Simulation summary

We ran r2SCAN+U on tetragonal Fe2O6Rh [P42/mnm, no. 136] and found that its d(log moment)/d(log volume) is 0.44 and its bulk modulus is 201 GPa.